First-principles data

entrance-channel complex of the gas-phase WOCl₄ + HCOOH → WO(HCOO)Cl₃ + HCl protolysis, spin singlet
functional: r²SCAN-D4//ωB97X-D3(BJ)
remark: not checked against measurements
298 K enthalpy referenced to the isolated reactants: -68.3 kJ/mol

Mo(110) whose terrace holds 3.6 F atoms per nm², etch step *MoO2F + *F → MoO2F2(g) (the Mo is an adatom, and takes F from the terrace), 1.12 nm^2 surface supercell
functional: RPBE//r²SCAN+rVV10
remark: not checked against measurements
desorption energy of the volatile product: 2.22 eV
desorption energy of the gas-phase product from its most stable adsorbed configuration found: 2.48 eV

diffusion of O along the coincidence interface between Cu(111) and Ti-terminated TiN(111), 4:3 lattice match, 30° rotation, strains of -2.4% and -2.4% in TiN
functional: PBEsol
remark: the same calculation in r2SCAN missed its lab check; an idealized interface
activation energy for diffusion along [1̄01] (including any defect formation energy): 0.75 eV
activation energy for diffusion along [12̄1] (including any defect formation energy): 0.75 eV
activation energy in the easiest direction minus the bulk value: 0.18 eV
effective boundary activation energy with segregation, Qgb + E_seg, minus the bulk activation energy (lowest-Q direction): -2.87 eV

In-Ga-Zn oxide (amorphous, 2:1:2 metal atomic ratio), O atom (neighbours Ga at 1.95 Å (which has 4 O), Zn at 2.08 Å (4 O), In at 2.12 Å (6 O), In at 2.27 Å (6 O); 2.77 Å from the defect) at an O vacancy holding two H (charge 0; as two H on metals; the missing O was bonded to 2 In, 1 Ga and 1 Zn; nearest metals Zn at 1.9 Å, In at 2.2 Å, Ga at 2.3 Å, In at 2.6 Å and Zn at 3.1 Å)
functional: HSE06 on r²SCAN geometries
remark: such values missed their lab check; a learned potential made the glass; includes a lasting rearrangement of the glass; the sign means little, as η is near 1
C_Q (e²qQ/h) of ¹⁷O: -2.95 MHz
EFG asymmetry parameter η: 0.96

monoclinic vanadium phosphide (VP₂) in C2/m
functional: r²SCAN+rVV10//rev-vdW-DF2
remark: not checked against measurements
formation free energy at 200 °C with harmonic phonons, referenced to solid V and black phosphorus: -0.650 eV/atom
formation free energy at 300 °C with harmonic phonons, referenced to solid V and black phosphorus: -0.642 eV/atom
formation free energy at 400 °C with harmonic phonons, referenced to solid V and black phosphorus: -0.634 eV/atom

gas-phase reaction RhCp(CO)(PH3) → RhCp(CO) + PH3
functional: PBE0-D3(BJ)
R(Rh-P_LG) in the reactant, LG = leaving group: 2.203 Å
overall Wiberg-Mayer bond order between the leaving ligand and the rest of the complex: 0.70
relaxed bond force constant k_relaxed for the bond that dissociates: 217 N/m
Bader charge of the leaving ligand in the reactant: 0.22 e
De to unrelaxed fragments: 223 kJ/mol

hydrolytic cleavage of the silicon–oxygen bond of the SiO₂ model compound Si(OSiH₃)(OH)F-OSiH₃ by H2O in an aqueous medium, microsolvated by 3 additional waters, in pure water, associative channel
functional: LC-ωPBE-D3(BJ)/SMD//B3LYP-D4
remark: this method missed its lab check
G_rel of the product complex (25 °C, reference: infinitely separated reactants): 20.9 kJ/mol

Si(100)-2×1:H, with a single H on every dimer atom, bis(ethylcyclopentadienyl)ruthenium adsorbed on a full inhibitor layer of butylphosphonic acid (bound by BuPO3H2 + H* → PC4H10O3* + H2; 5.1 per nm²), less one molecule per cell,, simulation cell cross-section 1.18 nm²
functional: transition-state theory on rev-vdW-DF2//r²SCAN+rVV10
remark: not checked against measurements; with estimated vibrations
Arrhenius desorption activation energy of the intact molecule at 250 °C: 0.56 eV
base-10 logarithm of the rate constant for desorption of the intact molecule in s⁻¹ at 150 °C: 11.6
base-10 logarithm of the rate constant for desorption of the intact molecule in s⁻¹ at 250 °C: 12.9

In-Ga-Zn oxide (amorphous, 4:2:3 metal atomic ratio), In atom (bonded to 5 O; 3.08 Å from the defect) at interstitial H (charge +1; as a hydroxyl; nearest metals In at 2.6 Å, In at 2.6 Å, In at 2.7 Å, Ga at 2.8 Å and In at 3.0 Å)
functional: r²SCAN
remark: such values missed their lab check, which had only other elements; a learned potential made the glass
C_Q(¹¹⁵In): -162 MHz
EFG asymmetry parameter η: 0.51

the gas-phase addition MoOCl3 + CH3OH → Mo(CH3O)(OH)Cl3
functional: ωB97X-D3(BJ)
reaction entropy ΔSr (298 K, 1 bar): -169.7 J/(mol K)
zero-point vibrational energy contribution to the heat of reaction: 5.2 kJ/mol

amorphous sp²-bonded BN, reaction B-N + H2 → B-H + H-N of one molecule with one B-N bond, at one 1.45 Å bond picked as typical, with the attacked B bonded to 3 N, and the leaving N to 3 B at angles of 116° and 130° to the bond
functional: PBE0-D3(BJ) on r²SCAN+rVV10 geometries
remark: the glass is a bond-switching model
theoretical band gap Eg at Γ of the pristine host (no molecule present): 4.03 eV
theoretical band gap Eg of the simulation cell (Γ point, pre-reactive complex): 4.15 eV

rutile-structured TiO₂ with 1 dysprosium substituted for titanium and 1 interstitially incorporated hydrogen per 8 formula units, most stable configuration found, fully relaxed cell, P1 symmetry, parent rutile axes a ≤ b, monodomain response at 0 K and fixed strain
functional: r²SCAN+rVV10 with PBEsol's Born charges and ε∞
remark: this method missed its lab check; the cell is polar, so this may be a frozen ferroelectric's response; undoped rutile TiO2 comes out much too soft
mean static dielectric constant ε0: 66.9
static dielectric constant ε0 in the a direction: 62.3
static dielectric tensor component εbb: 66.9
c-axis static dielectric constant: 71.5

180° polarization domain wall on (101̄0) in wurtzite-structure ZnO, zigzag inversion domain boundary of IDB* type, (0001) biaxial strain of +4%
functional: PBEsol
remark: not checked against measurements
domain wall energy density: 118.8 mJ/m²
Peierls barrier of the domain wall per unit area: 120.0 mJ/m²
ΔP between the adjacent domains: 137.0 μC/cm2

Co(0001) (clean surface), C atom (bonded to O and Mo; one of 3 alike) of intact adsorbed Mo(CO)6, θ = 1.19 nm⁻²
functional: r²SCAN+rVV10
remark: at best metastable, as a reacted form is lower
d_C-O: 1.14 Å
d_C-Mo: 2.02 Å
vertical distance above the highest heavy atom of the adsorbate-free surface: 3.5 Å

decomposition of chemisorbed or physisorbed N₂H₄ to surface-bound NH₂NH and H on Hf/N-terminated HfN(100)
functional: harmonic transition-state theory on optB88-vdW//rev-vdW-DF2
remark: the same calculation in rev-vdW-DF2 missed its lab check on barriers; the program warned about an electronic state; the barrier may be too low, as DFT didn't follow the whole path
log₁₀ of the forward rate constant kf (s⁻¹) at 200 °C: 6.6
log₁₀ of the forward rate constant kf (s⁻¹) at 300 °C: 7.7
log₁₀ of the forward rate constant kf (s⁻¹) at 400 °C: 8.4
log₁₀(k_−1/s⁻¹), reverse step, per site with θ = 1 for each reacting adsorbate, T = 300 °C: -2.4

cubic Al in Fm3̄m, freestanding 1.83-nm-thick (110)-oriented thin film, 13-layer slab at 300 K, current in the [11̄0] direction
functional: PBEsol on rescaled r²SCAN geometries
remark: not checked against measurements
ballistic conductance per unit width G/W: 32.7 G₀/nm
ballistic conductance per unit cross-sectional area: 1.37 ×10¹⁵ S/m²
per-area ballistic conductance ratio (G/A)/(G/A)_bulk: 0.943
ratio of electrical conductivity to that of the bulk for a common constant relaxation time: 0.823

a single Ru adatom on W(110) under 3% of biaxial tension
functional: transition-state theory on RPBE with r²SCAN+rVV10's prefactor
remark: not checked against measurements
k_hop per path along the easiest direction (T = 25 °C): 0.057 s⁻¹
k_hop per path along the easiest direction (T = 100 °C): 28 s⁻¹
k_hop per path along the easiest direction (T = 250 °C): 34000 s⁻¹
k_hop per path along the easiest direction (T = 400 °C): 1.7e+06 s⁻¹

AlH(CH₃)F* → AlHF* + CH₃* on the Al-terminated γ-TiAl (110) surface
functional: harmonic transition-state theory on optB88-vdW//rev-vdW-DF2
remark: the same calculation in rev-vdW-DF2 missed its lab check on barriers
log₁₀ of the forward rate constant kf (s⁻¹) at 200 °C: 4.4
log₁₀ of the forward rate constant kf (s⁻¹) at 300 °C: 5.9
log₁₀ of the forward rate constant kf (s⁻¹) at 400 °C: 7.0
log₁₀(k_−1/s⁻¹), reverse step, per site with θ = 1 for each reacting adsorbate, T = 300 °C: 9.2
log10 of the reactive sticking coefficient at 300 °C: 0.0

H at the Σ75 (3 4̄ 0)/(2 1̄1 10) 52.2° asymmetric GB in CsCl-type RuAl, lowest-energy configuration from the search, coverage 3.0 nm⁻²
functional: PBEsol
remark: not checked against measurements; a lower structure may exist
mean E_seg per solute atom (vs. most stable site in bulk RuAl, negative = bound): -0.62 eV

the aqueous cleavage of the B-O bond of [B(OH)F2-OSiH3]⁻ (a cluster model of borosilicate glass) by water (helped by H3PO4), 3 further explicit waters, etchant at 1 mol/L, dissociative path
functional: ωB97M-V/C-PCM//B3LYP-D4
remark: this method missed its lab check
Gibbs free energy of association of the separated reactants into the reactant complex at 25 °C: 5.6 kJ/mol
Gibbs energy of the first transition state relative to the separated reactants (B-O breaks and H transfer, 25 °C): 72.3 kJ/mol
relative Gibbs free energy of the intermediate at 25 °C (bond broken and not replaced, separated reactants = 0): 53.0 kJ/mol
G_rel of the product complex (25 °C, reference: infinitely separated reactants): 13.8 kJ/mol

baddeleyite-type HfO₂, complex of strontium substituting for hafnium and a hydrogen interstitial defect, spin state with total moment 1 μB for defect charge 0 and 0 μB for defect charge -1
functional: HISS
remark: one charge is never the lowest (negative U); such values missed their lab check
FWHM at 0 K of the luminescence from electron capture by a centre of charge 0: 0.65 eV

gas-phase dissociative ionization e⁻ + SiH2(OEt)2 → SiH2(OEt)⁺ + OEt + 2 e⁻
functional: ωB97M-V//ωB97X-D3(BJ)
remark: not checked against measurements; a structure keeps a stray imaginary mode
thermochemical onset at 0 K: 11.78 eV

benzotriazole adsorbed on bare θ-TaN(0001), ending in Ta, coverage 1.12 × 10¹⁴ cm⁻², molecular state
functional: vdW-DF2
remark: the same calculation in r2SCAN+rVV10 missed its lab check; the surface is metastable, as it has a lower form
binding energy to the surface (negative if bound): -2.65 eV

the gas-phase dissociation PtCp(OH)⁻ (rearranged) → Pt(OH)⁻ + Cp
functional: ωB97M-V//ωB97X-D3(BJ)
remark: not checked against measurements
0 K dissociation energy: 3.18 eV